First-principles data

With PET-OMAD-S (machine-learned potential), we obtain for WV4 (I4/m) (+1% biaxial strain in the (001) plane) an energy relative to the unstrained cell of 1.838 meV/atom and a mean in-plane stress, positive in tension of 2.197 GPa. Calculations on BaPtTeS6 (P-31c) with MS0 yield an energy of formation of -0.5 eV per atom. With v2-sregTM, we obtain for Co$_{2}$Mo$_{2}$W (I4mm, No. 107) a density of states within about 0.2 eV of the Fermi level of 0.547 states/eV per atom, a spin polarisation near the Fermi level of -46.37 % and a largest spin moment on one atom of 1.098 μB. With r2SCAN, we obtain for tetragonal rutile tin(IV) oxide (-2.25% biaxial strain in the (100) plane) a hole mass (harmonic mean over directions) of 1.615 m_e, an energy relative to the unstrained cell of 11.56 meV/atom and a mean in-plane stress, positive in tension of -6.482 GPa. Calculations on C$_{10}$H$_{8}$N$_{6}$ (P2$_{1}$/c, No. 14) (+3.38% shear strain between [100] and [010]) with r2SCAN+D4 (remark: doubtful) yield a hole mass (harmonic mean over directions) of 3.365 m_e. Calculations on Ga$_{2}$NiIr$_{2}$CrTi$_{2}$ (P$\bar{4}$m2, No. 115) with LDA yield a net moment of 0.1 μB per atom. With r2SCAN+rVV10, we obtain for Sn$_{5}$S$_{7}$ (P$\bar{3}$m1, No. 164) (+1.6% biaxial strain in the (0001) plane, other dimensions held) a density of states within about 0.4 eV of the Fermi level of 0.350 states/eV per atom and a mean in-plane stress, positive in tension of 1.622 GPa. Calculations on SiS2 (Pa-3) with r2SCAN+D3(BJ) yield an energy of formation of -0.3 eV per atom. In experiments on SiS2 (Ibam), the formation enthalpy is -250.6 kJ/mol (298 K). With PET-OMat-S (machine-learned potential), we obtain for Mo$_{6}$AlNb (P4/mmm, No. 123) (remark: without LO-TO splitting) a top optical phonon of 316 cm⁻¹. With mTASK, we obtain for InGaAl5Sb7 (R3m) a hole mass (harmonic mean over directions) of 0.243 m_e. With mTASK, we obtain for Hf2Zr2S7Se (P3m1) (+1% uniaxial strain along [0001]) a hole mass (harmonic mean over directions) of 0.369 m_e. Calculations on In$_{3}$GaP$_{3}$As (Pm, No. 6) with SCAN+rVV10 yield a computed smallest direct gap of 0.574 eV.